Calculated properties

Within DD-PBE0 on HSE06 geometries, Ge$_{\mathrm{Zr}}$–La$_{\mathrm{Zr}}$ in monoclinic ZrO$_2$ (space group P2$_1$/c, #14) (charge 0, spin 1/2, about C1 symmetry) (remark: a lower, rearranged state exists) is found to have a net spin magnetization summed over all Ge sites of 0.00 electrons, a net spin magnetization summed over all La sites of 0.01 electrons, a net spin magnetization summed over all O sites of 1.02 electrons and a net spin magnetization summed over all Zr sites of -0.03 electrons.
Within PBEsol on HSE06 geometries, Ni$_{\mathrm{Si}}$ in zinc blende Si$_{0.5}$Ge$_{0.5}$ (space group F-43m, #216) (an ordered alloy, charge +1, spin 1/2, about C3v symmetry) (remark: sensitive to the k-mesh) is found to have a net spin magnetization summed over all Ge sites of 0.41 electrons, a net spin magnetization summed over all Ni sites of 0.30 electrons and a net spin magnetization summed over all Si sites of 0.29 electrons.
Within HSE06 hybrid DFT, Hf$_{\mathrm{Ge}}$–V$_{\mathrm{Ge}}$ in alpha-quartz GeO$_2$ (charge -1, spin 1/2, about C1 symmetry) is found to have a net spin magnetization summed over all Ge sites of 0.00 electrons, a net spin magnetization summed over all Hf sites of 0.00 electrons and a net spin magnetization summed over all O sites of 1.00 electrons.
Within r2SCAN on HSE06 geometries, Ge$_{\mathrm{Si}}$–Se$_{\mathrm{Si}}$ in Si (charge +1, spin 1/2, about C3v symmetry) (remark: probably depends on the cell's size) is found to have a net spin magnetization summed over all Ge sites of 0.14 electrons, a net spin magnetization summed over all Se sites of 0.02 electrons and a net spin magnetization summed over all Si sites of 0.84 electrons.